Computed values

- N2H4(ads) → NH2NH(ads) + H(ads) on Ru(0001) with 1.3 nm⁻² of preadsorbed 2,4-dimethylpentadienyl, 1.59 nm² cell, dmpd: 2,4-dimethylpentadienyl: RPBE//rev-vdW-DF2 activation barrier from the adsorbed reactant 0.86 eV, reverse activation barrier from the separately adsorbed products 1.44 eV
- aqueous [Hf(C5H9NO2)(OH)4(H2O)], octahedral, singlet, ligand bound by 1 carboxyl O, protonated at amine N; ligand, in any protonation state: L-prolinate: ωB97M-V/SMD//B3LYP-D4 with 12 explicit outer waters total intrinsic atomic orbital charge on the outer waters -0.12 e
- cubic yttrium oxide, Y-site Zn, charge -2, spin 1/2, on the Y site with 6 O at a mean 2.28 Å, about C1 symmetry, nucleus: O with 1 Zn at 2.07 Å and 3 Y at 2.23 to 2.30 Å, 2.07 Å from the atom with the most spin: HSE06 (remark: this charge is never the stable one) principal ¹⁷O hyperfine value (smallest in size) -53.7 MHz, principal ¹⁷O hyperfine value (middle in size) -54.3 MHz, principal ¹⁷O hyperfine value (largest in size) -86.0 MHz, core-polarization part of the isotropic ¹⁷O hyperfine coupling 8.08 MHz
- gas-phase silylation TaH3Cp2 + SiH4 → TaH3(SiH3)Cp + CpH: ωB97X-D3(BJ) Ta-C distance (reacting bond in the first reactant) 2.38 Å, Ta-C Mayer bond order (reacting bond in the first reactant) 2.00, Hirshfeld charge on the Ta in the first reactant 0.25 e, H-Si distance (reacting bond in the second reactant) 1.48 Å, H-Si Mayer bond order (reacting bond in the second reactant) 0.96
- cubic vanadium carbide (VC) (space group Fm-3m, cubic), O interstitial, kick-out configuration with O on the C site, in equilibrium with 1 bar O2, provided no compound precipitates: r²SCAN+rVV10 on rescaled r²SCAN geometries (remark: not checked against measurements; run without spin, though r2SCAN would give the crystal moments) log10 of the solubility in O atoms per host atom (100 °C) -6.4, log10 of the solubility in O atoms per host atom (400 °C) -5.2, log10 of the solubility in O atoms per host atom (800 °C) -4.6
- zinc blende Ge0.5Si0.5 (space group F-43m, cubic), Ge-site Ir, ordered approximant, 1×10²⁶ neutral defects/m³, unpaired electrons per defect: 1: HSE06 (partly with r²SCAN force constants) + T-matrix and Boltzmann transport (remark: the same calculation in r2SCAN missed its lab check; leaves out scattering by the defect's spin or reorientation; from a small supercell, whose images affect the defect strongly; the real, disordered material conducts heat much less well) mean phonon-defect scattering rate from the force-constant change alone (0.5 THz) 0.21 ns⁻¹, mean phonon-defect scattering rate from the force-constant change alone (1 THz) 6.1 ns⁻¹, mean phonon-defect scattering rate from the force-constant change alone (1.5 THz) 150 ns⁻¹, mean phonon-defect scattering rate from the force-constant change alone (2 THz) 170 ns⁻¹, mean phonon-defect scattering rate from the force-constant change alone (3 THz) 55 ns⁻¹, mean phonon-defect scattering rate from the force-constant change alone (4 THz) 56 ns⁻¹
- wurtzite gallium nitride, Fe interstitial, defect conc. 1E20/cm3, q = +2, 4 unpaired e⁻, directional avg., excl. free-carrier scattering: HSE06 (partly with r²SCAN force constants) + T-matrix and Boltzmann transport (remark: the same calculation in r2SCAN missed its lab check on dopants that give free carriers; the defect's scattering is probably a little low; leaves out scattering by the defect's spin or reorientation; the force constants are rough) lattice thermal conductivity at 200 K 130 W/(m K), lattice thermal conductivity at 400 K 71.2 W/(m K), lattice thermal conductivity at 600 K 52.3 W/(m K)
- Al(hfac)(CH3)2* -> Al(CH3)2* + hfac* on Cu(111), hfac: hexafluoroacetylacetonate: harmonic transition-state theory on RPBE//rev-vdW-DF2 (remark: only an estimate, as no saddle converged) log10 of the backward rate constant in s⁻¹ (300 °C, per site at unit coverages) 0.2, log10 of the reaction probability per collision from the gas (300 °C) -35.1
- SiO2 on Si3N4, Si atom (bonded to 3 N at 1.67 to 1.70 Å and 1 Se at 2.72 Å; bonded to the added Se; 5.8 Å into the amorphous Si3N4 from the other interface) at an N dangling bond (backed by two Si) with Se in place of the N (charge +2; 5.3 Å into the amorphous Si3N4 from the interface) in a stack: HSE06 ΔSCF (remark: atoms' shifts narrowly missed their lab check; one small model of the interface; the frozen core made Si's shifts 12% too large in test molecules) core-level Si 2p binding-energy shift (relative to the same atom without the defect) 1.55 eV
- the gas-phase protolysis W(OH)2Cl4 + H2O → W(OH)3Cl3 + HCl: transition-state theory with Eckart tunneling on r²SCAN-D4//ωB97X-D3(BJ) (remark: the same calculation in ωB97M-V missed its lab check on rates) log10 of the rate constant in cm³ molecule⁻¹ s⁻¹ (100 °C, high-pressure limit) -22.1, log10 of the rate constant in cm³ molecule⁻¹ s⁻¹ (200 °C, high-pressure limit) -20.4, log10 of the rate constant in cm³ molecule⁻¹ s⁻¹ (300 °C, high-pressure limit) -19.2, log10 of the rate constant in cm³ molecule⁻¹ s⁻¹ (400 °C, high-pressure limit) -18.4
- Ni(cyclo[CCHCHCHCH])(CH2CHCH2)/NiAl(100) (Al-terminated): optB88-vdW//rev-vdW-DF2 (remark: the same calculation in rev-vdW-DF2 missed its lab check; an adsorbate's ring lies on the surface, and has nearly left its metal) formation energy (against Ni(s), CH4(g) and H2(g)) 6.11 eV
- cubic gold (Au) (space group Fm-3m, cubic), suspended 2.05 nm diameter [110]-oriented nanowire, 55 atoms/cell, 300 K, I ∥ wire axis: PBEsol on rescaled r²SCAN geometries (remark: not checked against measurements) ballistic conductance (Fermi level shifted by -0.2 eV) 36.8 G₀, ballistic conductance (Fermi level shifted by -0.1 eV) 36.4 G₀, ballistic conductance (Fermi level shifted by +0.1 eV) 36.7 G₀, ballistic conductance (Fermi level shifted by +0.2 eV) 36.3 G₀